Computed values

With rev-vdW-DF2, we obtain for the band of the O-H stretch of hydrogen-bonded OH bonded to Si (the 3rd highest in wavenumber of 4 such; one mode per cell) at the reacting site before the step Si-O-H* + HfCl4 → Si-O-HfCl3* + HCl (earlier: SiCl4 binds at O-H and loses Cl as HCl, then H2O replaces the grafted group's Cl with OH, releasing HCl (three times)) on (101) surface of α-cristobalite SiO2 with 4.9 Q³ silanols/nm² (1.6 nm² cell) an average length of the bonds undergoing the stretching vibration of 0.992 Å.
Calculations on the band of the antisymmetric C-H stretch of CH3 bonded to N (the higher in wavenumber of 2 such; 2 modes per cell) at the reacting site before the step N-Hf(NH2)(NMe2)2* + NH3 → N-Hf(NH2)2(NMe2)* + HNMe2 (earlier: Hf(NMe2)4 binds at N-H and loses NMe2 as HNMe2, then NH3 replaces the grafted group's NMe2 with NH2, releasing HNMe2) on β-Si3N4(0001) with NH2 and NH coverages of 6.0 and 6.0 nm⁻² (1.5 nm² cell) with PBEsol yield an average length of the bonds undergoing the stretching vibration of 1.105 Å.
With PBEsol, we obtain for the band of the O-H stretch of OH bonded to Hf (one mode per cell) at the reacting site before the step O-H* + MoOCl4 → O-MoOCl3* + HCl on hydroxylated m-HfO2(-111) with 2.3 terminal and 2.3 bridging OH groups per nm² (1.3 nm² cell) (remark: other bonds also changed, which the equation doesn't show) an average length of the bonds undergoing the stretching vibration of 0.972 Å.
With r2SCAN+rVV10, we obtain for the band of the antisymmetric C-H stretch of CH3 bonded to C (12 modes per cell) at the reacting site after the step Si-H* + Mo(NtBu)2(NMe2)2 → Si-Mo(NtBu)2(NMe2)* + HNMe2 on hydrogen-terminated silicon (100)-(2×1) with one hydrogen atom at each end of every dimer (1.2 nm² cell) (remark: the product may have lower forms) an average length of the bonds undergoing the stretching vibration of 1.093 Å and a Cartesian interatomic force constant along the bond of 29.9 eV/Å².